DFT results

Ir4Ge5 (space group P-4c2), (112) surface by r2SCAN+rVV10 → semi-local DFT electron affinity (EA) 4.35 eV, ionization potential (semilocal DFT) 4.57 eV
(001) Sr₃WO₆ surface (space group P2₁/c) by r2SCAN (remark: from the mean of two faces 0.8 eV apart; about 0.9 eV more on a face of like energy) → semi-local DFT electron affinity (EA) 1.57 eV, ionization potential (semilocal DFT) 5.13 eV
(100) KBaBiWO₆ surface (space group F-43m) by r2SCAN+rVV10 (remark: about 1.9 eV more on a face of like energy; a learned potential puts a cut that couldn't be used 0.07 J/m² lower; the crystal distorts in a learned potential) → semi-local DFT electron affinity (EA) 1.35 eV, ionization potential (semilocal DFT) 3.58 eV
MgTe (space group F-43m), (110) surface by r2SCAN+rVV10 → semi-local DFT electron affinity (EA) 3.02 eV, ionization potential (semilocal DFT) 6.12 eV
(0001) Bi₄GeTe₇ surface (space group P-3m1) by r2SCAN+rVV10 → semi-local DFT electron affinity (EA) 4.32 eV, ionization potential (semilocal DFT) 5.16 eV
Ca2ZrO4 (space group Pbam), (111) surface by r2SCAN → semi-local DFT electron affinity (EA) 0.90 eV, ionization potential (semilocal DFT) 5.31 eV
(010) SrY₂Si₃O₁₀ surface (space group P-1) by r2SCAN+rVV10 → semi-local DFT electron affinity (EA) 0.85 eV, ionization potential (semilocal DFT) 6.56 eV
CsPrHgSe3 (space group Cmcm), (010) surface by r2SCAN+rVV10 (remark: 4f levels left out) → semi-local DFT electron affinity (EA) 1.63 eV, ionization potential (semilocal DFT) 3.39 eV
(11-20) LuGaO₃ surface (space group P6₃cm) by r2SCAN+rVV10 → semi-local DFT electron affinity (EA) 3.05 eV, ionization potential (semilocal DFT) 6.36 eV
SrSn2Br6 (space group C2/m), (201) surface by r2SCAN+rVV10 → semi-local DFT electron affinity (EA) 3.90 eV, ionization potential (semilocal DFT) 6.90 eV
Zn3W2O9 (space group P21/m), (101) surface by r2SCAN → semi-local DFT electron affinity (EA) 3.18 eV, ionization potential (semilocal DFT) 7.16 eV
(001) Hf₃GeO₈ surface (space group I-42m) by r2SCAN → semi-local DFT electron affinity (EA) 2.86 eV, ionization potential (semilocal DFT) 8.08 eV
(211) AcAlO₃ surface (space group Pm-3m) by r2SCAN+rVV10 (remark: about 1.2 eV less on a face of like energy) → semi-local DFT electron affinity (EA) 1.75 eV, ionization potential (semilocal DFT) 6.43 eV
(001) layered perovskite Sr₂TiO₄ surface by r2SCAN → semi-local DFT electron affinity (EA) 1.65 eV, ionization potential (semilocal DFT) 4.08 eV
(11-1) HfZrO₄ surface (space group P2₁/c) by r2SCAN → semi-local DFT electron affinity (EA) 3.34 eV, ionization potential (semilocal DFT) 7.67 eV
(10-10) La₃CuSiS₇ surface (space group P6₃) by r2SCAN+rVV10 → semi-local DFT electron affinity (EA) 3.63 eV, ionization potential (semilocal DFT) 5.61 eV
CdI (space group P-3m1), (0001) surface by r2SCAN+rVV10 → semi-local DFT electron affinity (EA) 3.74 eV, ionization potential (semilocal DFT) 5.76 eV
YAP (YAlO₃), (100) slab by r2SCAN+rVV10 (remark: about 0.4 eV less on a face of like energy) → semi-local DFT electron affinity (EA) 0.88 eV, ionization potential (semilocal DFT) 7.12 eV
Li2CaGeO4 (space group I-42m), (001) surface by r2SCAN+rVV10 → semi-local DFT electron affinity (EA) 0.30 eV, ionization potential (semilocal DFT) 5.33 eV
(001) Tl₂TeO₂F₄ surface (space group C2/m) by r2SCAN+rVV10 (remark: the crystal distorts in a learned potential) → semi-local DFT electron affinity (EA) 3.57 eV, ionization potential (semilocal DFT) 7.27 eV
(100) CdGa₂O₄ spinel surface by r2SCAN → semi-local DFT electron affinity (EA) 4.63 eV, ionization potential (semilocal DFT) 6.98 eV
(111) antifluorite Mg₂Ge surface (space group Fm-3m) by r2SCAN+rVV10 → semi-local DFT electron affinity (EA) 2.87 eV, ionization potential (semilocal DFT) 3.26 eV
(111) IrSn₃S surface (space group C2/c) by r2SCAN+rVV10 → semi-local DFT electron affinity (EA) 4.16 eV, ionization potential (semilocal DFT) 4.40 eV
(100) spinel MnCr₂O₄ surface by r2SCAN+rVV10 → semi-local DFT electron affinity (EA) 2.22 eV, ionization potential (semilocal DFT) 4.38 eV
(110) ZnAlBS₄ surface (space group I-4) by r2SCAN+rVV10 → semi-local DFT electron affinity (EA) 3.61 eV, ionization potential (semilocal DFT) 6.99 eV
(10-1) K₃Ca₂SbO₆ surface (space group C2/m) by r2SCAN+rVV10 → semi-local DFT electron affinity (EA) 0.81 eV, ionization potential (semilocal DFT) 4.31 eV
(100) As₂Se₃ surface (space group Pnma) by r2SCAN+rVV10 → semi-local DFT electron affinity (EA) 4.25 eV, ionization potential (semilocal DFT) 5.08 eV
(001) scheelite-type BaMoO₄ surface by r2SCAN+rVV10 → semi-local DFT electron affinity (EA) 2.80 eV, ionization potential (semilocal DFT) 7.27 eV
In2SnTe (space group I-42d), (110) surface by r2SCAN+rVV10 → semi-local DFT electron affinity (EA) 4.33 eV, ionization potential (semilocal DFT) 4.63 eV
(11-20) CdInAsS surface (space group R3m) by r2SCAN+rVV10 → semi-local DFT electron affinity (EA) 4.63 eV, ionization potential (semilocal DFT) 5.24 eV
(001) Hf₂Se₃S₃ surface (space group Pm) by r2SCAN+rVV10 (remark: from the mean of two unlike faces) → semi-local DFT electron affinity (EA) 4.63 eV, ionization potential (semilocal DFT) 5.50 eV
Sr2NiH5 (space group I4mm), (100) surface by r2SCAN+rVV10 (remark: a learned potential puts a cut that couldn't be used 0.17 J/m² lower) → semi-local DFT electron affinity (EA) 2.73 eV, ionization potential (semilocal DFT) 3.01 eV